Computed values

At the r2SCAN meta-GGA level, orthorhombic Cr3GaC (Cmcm, No. 63) shows a resistivity–mean free path product along the worst axis of 39.7 ×10⁻¹⁶ Ω m². At the r2SCAN meta-GGA level, monoclinic Hf2CoGa (P21/m, No. 11) shows a resistivity–mean free path product along the worst axis of 29.1 ×10⁻¹⁶ Ω m². According to r2SCAN meta-GGA, tetragonal SrMg4 (I4/m, No. 87) has a resistivity–mean free path product along the worst axis of 17.7 ×10⁻¹⁶ Ω m². At the r2SCAN+rVV10 level, tetragonal TeSe (I4/m, No. 87) shows a resistivity–mean free path product along the worst axis of 59.6 ×10⁻¹⁶ Ω m². According to r2SCAN meta-GGA, monoclinic Ag3Au7Sn2 (P2/m, No. 10) has a resistivity–mean free path product along the worst axis of 12.9 ×10⁻¹⁶ Ω m². According to r2SCAN meta-GGA, V4W2Zn3C3 (C2/c) has a resistivity–mean free path product along the worst axis of 29.2 ×10⁻¹⁶ Ω m². According to r2SCAN meta-GGA, trigonal MnFeSi (P3m1, No. 156) has a resistivity–mean free path product along the worst axis of 55.7 ×10⁻¹⁶ Ω m² and a degree of transport spin polarisation of 100 %. According to r2SCAN meta-GGA, tetragonal Mo10Si5P (I422, No. 97) has a resistivity–mean free path product along the worst axis of 14.3 ×10⁻¹⁶ Ω m². According to r2SCAN meta-GGA, orthorhombic CmFe2AsN (Cmcm, No. 63) has a resistivity–mean free path product along the worst axis of 63.9 ×10⁻¹⁶ Ω m² and a degree of transport spin polarisation of -5 %. According to r2SCAN meta-GGA, monoclinic LaYW2C3 (Cm, No. 8) has a resistivity–mean free path product along the worst axis of 42.4 ×10⁻¹⁶ Ω m². At the r2SCAN meta-GGA level, orthorhombic Nb5Ag (Cmmm, No. 65) shows a resistivity–mean free path product along the worst axis of 10.7 ×10⁻¹⁶ Ω m². According to r2SCAN+rVV10, orthorhombic Ti2CBi (Pmmn, No. 59) has a resistivity–mean free path product along the worst axis of 92.2 ×10⁻¹⁶ Ω m². According to r2SCAN meta-GGA, tetragonal Sc5HfAl4 (P4/mmm, No. 123) has a resistivity–mean free path product along the worst axis of 59.3 ×10⁻¹⁶ Ω m². At the r2SCAN meta-GGA level, orthorhombic Y2PtAu (Amm2, No. 38) shows a resistivity–mean free path product along the worst axis of 24.6 ×10⁻¹⁶ Ω m². According to r2SCAN meta-GGA, triclinic Sc5Hf2Zr5 (P-1, No. 2) has a resistivity–mean free path product along the worst axis of 26.8 ×10⁻¹⁶ Ω m². At the r2SCAN meta-GGA level, orthorhombic Sr3Pd3Sb (Cmcm, No. 63) shows a resistivity–mean free path product along the worst axis of 45.2 ×10⁻¹⁶ Ω m². According to r2SCAN meta-GGA, rhombohedral HfTi4S8 (R-3m, No. 166) has a resistivity–mean free path product along the worst axis of 41.0 ×10⁻¹⁶ Ω m² and a degree of transport spin polarisation of -27 %. At the r2SCAN meta-GGA level, Sr2CoGe2 (C2/m) shows a resistivity–mean free path product along the worst axis of 83.4 ×10⁻¹⁶ Ω m². According to r2SCAN meta-GGA, CaLaPtAg (Amm2) has a resistivity–mean free path product along the worst axis of 22.3 ×10⁻¹⁶ Ω m². According to r2SCAN meta-GGA, tetragonal Zr2AgAl (I4/mmm, No. 139) has a resistivity–mean free path product along the worst axis of 17.0 ×10⁻¹⁶ Ω m². At the r2SCAN meta-GGA level, Nb2Pd5Pt5 (C2/m) shows a resistivity–mean free path product along the worst axis of 26.2 ×10⁻¹⁶ Ω m². At the r2SCAN meta-GGA level, tetragonal Hf3Ni12Zn (P4/mmm, No. 123) shows a resistivity–mean free path product along the worst axis of 155 ×10⁻¹⁶ Ω m² and a degree of transport spin polarisation of -5 %. According to r2SCAN meta-GGA, tetragonal Pd5Au2Ga (I4/mmm, No. 139) has a resistivity–mean free path product along the worst axis of 23.6 ×10⁻¹⁶ Ω m² and a degree of transport spin polarisation of 5 %. At the r2SCAN meta-GGA level, tetragonal Pd6GaSb (P4/mmm, No. 123) shows a resistivity–mean free path product along the worst axis of 42.2 ×10⁻¹⁶ Ω m².